formula  system  functional  remark  result
aqueous cleavage of the Si-O bond of Si(OSiH3)2(O⁻)-OSiH3 (a cluster model of SiO2 in an alkali) by acid hydrolysis with H3O⁺  3 further explicit waters, etchant at 1 mol/L, associative path  PBE0-D3(BJ)/SMD//B3LYP-D4  this method missed its lab check  Gibbs energy barrier at 25 °C (largest rise from the reactants or any minimum reached first) 67.8 kJ/mol; log10 of the Eyring rate per bond in s⁻¹ (25 °C, 1 mol/L of etchant) 0.9
Si-I  Mn-Au pair (Mnᵢ–Au(Si)), charge 0, spin 2, about Cs symmetry, nucleus: Si with 4 Si at 2.33 to 2.36 Å, 4.83 Å from the atom with the most spin, mean of 2 alike  PBEsol on HSE06 geometries  sensitive to the k-mesh; the isotropic part lacks core polarization  isotropic ²⁹Si hyperfine coupling a -9.42 MHz; axial ²⁹Si hyperfine coupling b (A∥ = a + 2b) -1.10 MHz
dissociation step *Ru(CO)₄ → *Ru(CO)₃ + *CO on the (110) facet of RuAl terminated by both Al and Ru  -  rev-vdW-DF2  this method puts whole depositions too far uphill; a bond is so stretched that an adsorbate may be little more than its pieces; a ligand is bound by another atom than usual  reaction energy (each species adsorbed separately) 0.12 eV
amorphous In-Ga-Zn oxide (In:Ga:Zn = 2:1:3)  In atom (bonded to 6 O; 2.67 Å from the defect) at interstitial H (charge -1; as a hydroxyl; nearest metals Ga at 2.3 Å, In at 2.7 Å, Zn at 2.7 Å, In at 2.9 Å and In at 3.0 Å)  HSE06 on r2SCAN geometries  such values missed their lab check, which had only other elements; a learned potential made the glass; the structure isn't a minimum in HSE06; it may ionize in a larger cell; metals trap two of the electrons, and in HSE06 such forms are almost never as stable as charge +1  quadrupole coupling C_Q of ¹¹⁵In -338 MHz
reaction of WHF₅ with H₂ to form WH₂F₄ and HF in the gas phase  -  ωB97X-D3(BJ)  -  W-F distance (reacting bond in the first reactant) 1.84 Å; W-F Mayer bond order (reacting bond in the first reactant) 1.08; Hirshfeld charge on the W in the first reactant 0.91 e; H-H distance (reacting bond in the second reactant) 0.76 Å; H-H Mayer bond order (reacting bond in the second reactant) 1.00
Zr on Pt's site in free-standing monolayer 1T-PtSe2  -  r2SCAN+rVV10  a lower bound, as the guest's own compounds aren't counted; not checked against measurements  formation energy when neutral (Pt-rich, with Zr from hcp Zr) -2.85 eV; formation energy when neutral (Se-rich, with Zr from hcp Zr) -3.91 eV
clean monoclinic ZrO₂(001) surface  etch step *Zr + *OH + HCl(g) → *Zr-Cl + H2O(g) (HCl turning OH into H2O; once the site has reacted with 1 HCl), 1.07 nm² cell  transition-state theory on RPBE//r2SCAN+rVV10  not checked against measurements; a lower path may exist; the reference surface relaxed to a lower form; the surface is metastable, as it has a lower form; this method's largest rise lies between other states  log10 of the rate of crossing the barrier in s⁻¹ (from the gas at 1 Torr, per free site, 250 °C) 1.0; log10 of the rate of crossing the barrier in s⁻¹ (from the gas at 1 Torr, per free site, 600 °C) 1.6
non-crystalline In–Ga–Zn oxide with [In]:[Ga]:[Zn] = 1:2:1  O atom (neighbours Ga at 1.80 Å (which has 4 O), Ga at 1.97 Å (5 O), Zn at 2.03 Å (4 O), Zn at 2.49 Å (5 O); 2.17 Å from the defect) at an O vacancy (charge +2; the missing O was bonded to 2 Ga and 2 Zn; nearest metals Ga at 2.1 Å, Zn at 2.2 Å, Zn at 2.5 Å, Ga at 2.6 Å and Ga at 3.4 Å), 1 eV broadening, energy scale calibrated to ZnO's measured peak  r2SCAN with half a core hole  not checked against measurements; a learned potential made the glass  peak cross-section of the O K-edge absorption (1st of 3 peaks) 1.05 Mb; peak cross-section of the O K-edge absorption (2nd of 3 peaks) 0.98 Mb; peak cross-section of the O K-edge absorption (3rd of 3 peaks) 0.52 Mb